formula; symmetry; theory; log moment slope with log volume; hydrostatic bulk modulus [GPa]
NiTi2Te4; C2/m; r²SCAN; 8.46; 46.4
Ca2FePtO6; C2/m; r2SCAN+U; 0.57; 171
LaRhPtP2; P4/nmm; r²SCAN; 1.89; 154
TiMnB; P-62m; r²SCAN; 2.04; 192